DFT results

A C atom (in a molecule with no bond to the surface; bonded to 2 C and N) of intact adsorbed aniline on Si(100)-(2×1):H,OH with one of each on every dimer and all OH along the same edge of the row (0.85 nm⁻² coverage) was studied in PBEsol ΔSCF on r2SCAN+rVV10 geometries, where its C 1s binding energy (referenced to the vacuum level of the adsorbate-free surface, calibrated to one measured line) equals 290.50 eV. Within HSE, Cu incorporated on the Zr sublattice (Cu_Zr) in monoclinic ZrO2 (charge -2, spin 1/2, about C1 symmetry, nucleus: Cu with 4 O at 1.91 to 2.10 Å, part of the defect and with the most spin) is found to have a site spin magnetisation (Voronoi-cell integration) of 0.745 electrons, a local s-channel spin population (PAW-sphere projection) of 0.005 electrons, a net p-electron spin within the atom's projector augmented-wave sphere of -0.001 electrons and a d contribution to the site's PAW-sphere spin magnetisation of 0.753 electrons. TiO2 in its rutile form ((110) film at -2% biaxial strain, space group Imma, the ideal rutile cell's axes a ≤ b) was studied in r2SCAN+rVV10 (remark: not checked against measurements), where its a equals 4.567 Å, its unit cell parameter b equals 4.567 Å, its unit-cell dimension c equals 2.892 Å, its volume per f.u. equals 30.13 Å³ and its maximum angular distortion of the unit cell from 90° equals 1.9 deg. the aqueous oxidation of the Ge-H bond of Ge(SiH3)2(OH)-H (a cluster model of SiGe) by peracetic acid (3 further explicit waters, etchant at 1 mol/L, one-step oxidation) was studied in ωB97M-V/C-PCM//B3LYP-D4 (remark: this method missed its lab check), where its free energy of the pre-reaction complex with respect to the isolated reactants at 25 °C equals 25.8 kJ/mol and its product-complex free energy at 25 °C, referenced to the free reactants equals -364.1 kJ/mol. the reaction Zr(CH3)* → Zr* + CH3* on Si-terminated ZrSi2(021) (axes c < a < b) was studied in r2SCAN+rVV10//rev-vdW-DF2 (remark: this method puts whole depositions too far uphill), where its reaction energy E_rxn, non-interacting separate adsorbates equals -0.53 eV. Within r²SCAN, an In atom (neighbours O at 2.11, 2.11, 2.13, 2.16, 2.30 and 2.33 Å; nearest metal Ga at 3.03 Å; 3.62 Å from the defect) at an O vacancy (charge +1; the missing O was bonded to 2 Ga and 1 Zn; nearest metals Zn at 1.8 Å, Ga at 1.8 Å, Ga at 2.3 Å, Zn at 3.5 Å and In at 3.6 Å) in amorphous In-Ga-Zn oxide (In:Ga:Zn = 1:4:1) (remark: not checked against measurements; a learned potential made the glass; this method's Ga and In couplings were 30 to 70% too small in two measured radicals; the isotropic part lacks core polarization; this form is never the stable one in HSE06) is found to have an isotropic hyperfine interaction with the indium-115 nucleus of 44.3 MHz, a principal hyperfine parameter Aii of ¹¹⁵In (smallest in magnitude) of 43.6 MHz, a principal value of A(¹¹⁵In) with the second-largest magnitude of 43.6 MHz and a ¹¹⁵In hyperfine interaction along the principal axis of strongest coupling of 45.5 MHz. perovskite-type SrTiO3 in which hafnium replaces 1 of the titanium atoms in 4 formula units (film: (110), lattice clamped to: SrRuO3, space group: P1, axes: pseudocubic a ≤ b, single domain, 0 K, fixed strain) was studied in LDA (remark: the same calculation in r2SCAN+rVV10 missed its lab check; a very soft mode makes the permittivity uncertain normal to the film; for one orientation of the dopants; the cell is polar, so this may be a frozen ferroelectric's response; omits the quantum motion that keeps real SrTiO3 non-polar), where its orientationally averaged static dielectric constant equals 202, its out-of-plane static dielectric constant equals 261, its static dielectric constant ε0 in the a direction equals 189, its static relative permittivity along the b axis equals 269 and its c-axis static κ equals 147. The etch step *RuO + *F → RuOF(g) (the Ru is an adatom, and takes F from the terrace) on (0001) surface of ruthenium carrying 1.0 F per nm² on the terrace (1.01 nm² supercell) was studied in r2SCAN+rVV10 (remark: not checked against measurements; a structure isn't fully relaxed; the open-shell product is less sure), where its product desorption energy equals 5.08 eV and its E_des (from the most stable adsorbed form found) equals 5.27 eV. gaseous SiH3(OiPr)⁺ (doublet, cation of: isopropoxysilane) was studied in ωB97X-D3(BJ), where its highest Hirshfeld spin population of any monatomic H ligand on the central Si atom equals 0.02 and its Hirshfeld spin population summed over the atoms of the isopropoxido ligand equals 0.93. A N interstitial (N_i) in zincblende GeSi was studied in r²SCAN (remark: the spin is unsure; a lower state may be missing), where its number of unpaired electrons in the +1 charge state equals 0.0, its number of unpaired electrons in the 0 charge state equals 1, its number of unpaired electrons in the -1 charge state equals 0.0 and its m_loc(N), q = 0, PAW-sphere projection equals 0.03 μB. Within optB88-vdW//rev-vdW-DF2, Ti(NH)F4* dissociation into TiF4* and NH* on the N/Ti-terminated TiN(100) surface (remark: the same calculation in rev-vdW-DF2 missed its lab check; the barrier may be too low, as DFT didn't follow the whole path) is found to have a forward activation barrier from the adsorbed reactant of 2.21 eV. an isolated pair of neutral Pd and Xe atoms (lowest electronic state found, classical scattering by the repulsive part of the potential, by centre-of-mass energy) was studied in scalar-relativistic MP2 (remark: not checked against measurements; less sure, as one determinant describes the pair poorly), where its diffusion cross section at 300 eV equals 3.55 Å², its diffusion cross section at 1000 eV equals 2.03 Å² and its diffusion cross section at 3000 eV equals 1.10 Å². Within transition-state theory on optB88-vdW//r2SCAN+rVV10, RuO4 adsorbed on a full inhibitor layer of acetylacetone (enol) (bound by Hacac + NH2* → C5H7O2* + NH3; 3.4 per nm²), less one molecule per cell, on a-Si3N4 with 4.3 NH2/nm² and 4.3 NH/nm² (surface cell area 1.16 nm²) (remark: not checked against measurements; one patch of a glass that a learned potential made; the slab has a lower form; with estimated vibrations) is found to have an Arrhenius activation energy for molecular desorption (250 °C) of 0.58 eV, a base-10 logarithm of the rate constant for desorption of the intact molecule in s⁻¹ at 150 °C of 8.5, a base-10 logarithm of the rate constant for desorption of the intact molecule in s⁻¹ at 250 °C of 9.9 and a base-10 logarithm of the rate constant for desorption of the intact molecule in s⁻¹ at 350 °C of 10.7. the aqueous cleavage of the Si-O bond of Si(CH3)(OH)2-OSi(OH)3 (a cluster model of a low-k organosilicate) by H3PO4 (3 further explicit waters, etchant at 1 mol/L, associative path) was studied in ωB97M-V/SMD//B3LYP-D4 (remark: this method missed its lab check), where its ΔE‡_elec(gas) contribution to ΔG‡ (25 °C) equals -45.6 kJ/mol, its continuum solvation contribution to the Gibbs energy of activation at 25 °C equals 59.3 kJ/mol, its zero-point energy contribution to the Gibbs free energy of activation at 25 °C equals 8.4 kJ/mol, its ΔH_therm contribution to ΔG‡(25 °C) equals -5.4 kJ/mol and its entropic barrier −TΔS‡ at 25 °C equals 68.4 kJ/mol. one V atom on defect-free freestanding single-layer 1T-PtSe2 was studied in RPBE on r2SCAN+rVV10 geometries (remark: the same calculation in r2SCAN+rVV10 missed its lab check), where its adsorption energy at the most stable site, relative to the isolated atom (positive = bound) equals 3.97 eV and its relative energy of the permeation transition state (reference: isolated atom) equals -2.19 eV. substitutional Si on Ti sites at the (131) twin boundary of C54-TiSi2 (substituting for Ti 0.8 Å from the boundary plane, one antisite atom per 0.73 nm², with a the shortest axis and c the longest) was studied in r²SCAN (remark: not checked against measurements), where its E_seg vs. substitutional solute in bulk TiSi2 (E_seg < 0: segregation favored) equals -0.49 eV. Within r²SCAN, an O atom (bonded to 3 Ga; 2.87 Å from the defect) at an O vacancy (charge 0; the missing O was bonded to 3 Ga; nearest metals Ga at 1.5 Å, Ga at 1.7 Å, Ga at 2.2 Å, Ga at 3.3 Å and Ga at 3.5 Å) in am-Ga2O3 (remark: not checked against measurements; a learned potential made the glass; with the core hole its sign may differ) is found to have an O 1s binding energy shift without final-state effects, relative to the O average in the defect-free film of 0.30 eV and an initial-state contribution to the O 1s binding energy shift, referenced to the same atom with no defect present of -0.12 eV. Fe incorporated on the Si sublattice (Fe_Si) in 4H-SiC (P6_3mc, #186) (4H polytype, charge -1, spin 5/2, on the hexagonal site of Si, about C3v symmetry, nucleus: C with 4 Si at 1.87 to 1.89 Å, 4.77 Å from the atom with the most spin, mean of 6 alike) was studied in r2SCAN on HSE06 geometries (remark: in a test radical the isotropic part was over 25% off the all-electron value), where its A_iso(¹³C) equals 2.30 MHz and its anisotropic ¹³C HFC A_aniso (A∥ = A_iso + 2A_aniso) equals 0.53 MHz. The reaction N-AlMe(OiPr)* + NH2 → N-AlMe(OCMe2)* + NH3 (hydrogen abstraction by a radical; following N-H* + AlMe2(OiPr) → N-AlMe(OiPr)* + CH4; the grafted Al is bonded to one N and one NH2 of the surface) on (10-10) surface of AlN with one NH2 group on each outermost aluminum atom and one hydrogen atom on each outermost nitrogen atom (cell area 0.93 nm²) was studied in RPBE//r2SCAN+rVV10 (remark: not checked against measurements; no saddle was found), where its overall kinetic barrier (largest E_later − E_earlier over all pairs of states, counting desorption) equals 0.00 eV. Within optB88-vdW//rev-vdW-DF2, the reaction SiH4* + I* → SiH3* + HI* on Si-terminated NbSi2(10-12) (remark: not checked against measurements) is found to have a reaction energy E_rxn, non-interacting separate adsorbates of 1.15 eV. Within ωB97M-V, the gas-phase reaction Zr(MeCp)(OiPr)3 → Zr(MeCp)H(OiPr)2 + Me2CO is found to have an imaginary frequency of the transition state (absolute value) of 123 1/cm, a dTS(C-H), breaking bond of 2.079 Å, a dTS(Zr-O), breaking bond of 2.362 Å and a forming Zr-H bond length in the transition state of 1.912 Å. Within CCSD(T)//ωB97X-D3(BJ), the gas-phase ion-pair formation e⁻ + Si(vinyl)F → SiF⁺ + C2H3⁻ + e⁻ (remark: not checked against measurements) is found to have a 0 K thermochemical threshold energy of 10.35 eV. Within r2SCAN+rVV10, the reaction O-WCl4* + H2O → O-WCl3(OH)* + HCl (co-reactant's ligand exchange; following O-H* + WCl5 → O-WCl4* + HCl; the grafted W is bonded to one O and one OH of the surface) on α-cristobalite SiO2(101) with 4.9 single Si-OH groups per nm² (1.63 nm² supercell) (remark: the saddle may be that of another motion) is found to have a lower bound on the TS imaginary frequency of 79 1/cm. Within optB88-vdW//r2SCAN+rVV10, the reaction O-H* + Ru(EtCp)2 → O-Ru(EtCp)* + EtCpH (Ru(EtCp)2 = bis(ethylcyclopentadienyl)ruthenium) at a full inhibitor layer of acetic acid (bound by AcOH + OH* → C2H3O2* + H2O; 5.7 per nm²), less one molecule per cell, on wurtzite-type CoO(0001) surface with a bridging OH coverage of 5.7 nm⁻² (model of the native oxide of Co) (surface cell area 1.40 nm²) (remark: not checked against measurements; from a constrained structure, not a true saddle; this method nearly closes the oxide's gap) is found to have an energy of the transition state with respect to the separated reactants of 2.40 eV, a transition-state energy relative to the adsorbed state of 3.40 eV and an increase in TS energy caused by the inhibitor, relative to the uninhibited surface, each at its best site of 1.78 eV.